First-principles data

We ran r2SCAN meta-GGA on the Ta3B (20-25) surface (#167) and found that its surface energy is 2.83 J/m2.
When the Cu2Mn3Se4 (110) surface (#215) is calculated with r2SCAN meta-GGA (remark: perhaps lowered by a distortion), the surface energy is 0.48 J/m2.
When the BaCu2S2 (001) surface (#141) is calculated with r2SCAN meta-GGA (remark: may be polar), the surface energy is 0.92 J/m2.
We ran r²SCAN+rVV10 on the (001) surface of BiSbCl8 (P-1) and found that its surface energy is 0.07 J/m2.
When the (110) surface of Bi2Tc2O7 (Fd-3m) is calculated with r²SCAN+rVV10, the surface energy is 1.29 J/m2.
We ran r2SCAN meta-GGA on the ZrTiCr2Ge2 (111) surface (#26) and found that its surface energy is 1.89 J/m2.
When the Cr2Se2S (001) surface (#33) is calculated with r²SCAN+rVV10, the surface energy is 0.70 J/m2.
We ran r2SCAN meta-GGA on the (11-22) surface of Al2W3N6 (P6322) and found that its surface energy is 2.99 J/m2.
When the NiTi6N7 (21-31) surface (#148) is calculated with r2SCAN meta-GGA, the surface energy is 1.75 J/m2.
We ran r2SCAN meta-GGA on the V2BeP (012) surface (#11) and found that its surface energy is 2.09 J/m2.
When the Ti3MoMn6Al2 (11-22) surface (#156) is calculated with r2SCAN meta-GGA, the surface energy is 2.05 J/m2.
When the Mn2C (111) surface (#58) is calculated with DFT (PBEsol), the surface energy is 2.63 J/m2.
When the Mg3Co2 (310) surface (#213) is calculated with r2SCAN meta-GGA, the surface energy is 1.15 J/m2.
We ran r2SCAN meta-GGA on the WB4 (10-12) surface (#194) and found that its surface energy is 3.40 J/m2.
We ran r2SCAN meta-GGA on the MoMn (100) surface (#221) and found that its surface energy is 2.26 J/m2.
When the CuAlW2N4 (100) surface (#58) is calculated with r2SCAN meta-GGA, the surface energy is 2.40 J/m2.